Calculated properties

When AlEt3 adsorbed on bare Ru(0001) (adsorbed without dissociation, 0.99/nm²) is calculated with vdW-DF2 (remark: partly dissociated, with a bond stretched by over 18%), the shortest Al(adsorbate)-Ru(surface) bond length is 2.59 angstrom.